Compound  Case  Functional  Remark  Shortest Mo–C distance between the molecule and an inhibitor (Mo in the molecule, C in the inhibitor) [angstrom]  Vertical distance of the precursor's Mo above the undisturbed layer's highest heavy atom [angstrom]  Total Bader charge of the adsorbed molecule [e]
aminated monoclinic HfO2(001), with 3.8 bridging NH2 and 3.8 bridging OH per nm²  MoO2Cl2 adsorbed on a full inhibitor layer of aniline (bound by aniline + NH2* → C6H6N* + NH3; 3.8 per nm²), 1.06 nm² cell  r2SCAN+rVV10  the slab has a lower form  3.41  0.8  -0.06